transition-state theory on HSE06-D3(BJ)//r²SCAN+rVV10 predicts that the reaction O-H* + O-PO(OMe)2* → (O)2PO(OMe)* + MeOH (later ligand exchange; following O-H* + PO(OMe)3 → O-PO(OMe)2* + MeOH; the grafted P is bonded to one O of the surface) on amorphous SiO2 with 4.1 OH per nm² (1.45 nm² cell) (remark: r2SCAN+rVV10 missed its lab check on barriers; one patch of a glass that a learned potential made) has a log10 of the rate constant of crossing the barrier in s⁻¹ (100 °C) of -19.3, a log10 of the rate constant of crossing the barrier in s⁻¹ (200 °C) of -12.9, a log10 of the rate constant of crossing the barrier in s⁻¹ (300 °C) of -8.7 and a log10 of the rate constant of crossing the barrier in s⁻¹ (400 °C) of -5.7. transition-state theory on RPBE//r²SCAN+rVV10 gives the reaction N-H* + N-Mg(C5H5)* → (N)2Mg* + CpH (later ligand exchange; following N-H* + MgCp2 → N-Mg(C5H5)* + CpH; the grafted Mg is bonded to one N and two NH2 of the surface) on β-Si$_3$N$_4$(0001) functionalized with 6.0 NH$_2$ and 6.0 NH per square nanometer (in-plane supercell area of 1.50 nm²) (remark: r2SCAN+rVV10 missed its lab check on barriers) a log10 of the rate constant of crossing the barrier in s⁻¹ (100 °C) of -2.9, a log10 of the rate constant of crossing the barrier in s⁻¹ (200 °C) of 0.5, a log10 of the rate constant of crossing the barrier in s⁻¹ (300 °C) of 2.7 and a log10 of the rate constant of crossing the barrier in s⁻¹ (400 °C) of 4.2.